{"compound": "FeLiO₂", "space_group": "C2/m, No. 12", "method": "r2SCAN+U", "volume [Å³ per atom]": 9}
{"compound": "MgCaCsCl₅", "space_group": "C2/c, No. 15", "method": "r2SCAN+rVV10", "E_f [eV per atom]": -2.5}
{"compound": "TcCrLi₂O₄", "space_group": "Cm, No. 8", "method": "r2SCAN+rVV10", "theoretical minimum vertical gap between the valence and conduction bands [eV]": 0.15}
{"compound": "Ru₂RbAs₂", "space_group": "I4/mmm, No. 139", "method": "r2SCAN", "theoretical density [g/cc]": 6.37, "cohesive energy E_c [eV per atom]": 4.30, "electronic density of states at the Fermi level N(E_F) [per eV per atom]": 0.51}
{"compound": "PtHf₃C", "space_group": "P4/mmm, No. 123", "method": "r2SCAN", "net spin moment [μB per atom]": 0.0}
{"compound": "W₂Sr₃O₉", "space_group": "R3̄m, No. 166", "method": "r2SCAN", "theoretical density [g/cc]": 7.15, "energy relative to competing phases [meV atom⁻¹]": 23, "cohesive energy E_c [eV per atom]": 6.26}
{"compound": "Ga₂Te₃", "space_group": "Imm2, No. 44", "method": "HSE06", "theoretical energy gap [eV]": 0.9, "experiment": "Ga2Te3 (defect zincblende, F-43m): band gap 1.35 eV"}
{"compound": "Be₂B₂O₅", "space_group": "C2/c, No. 15", "method": "r2SCAN", "volume [Å³ per atom]": 9}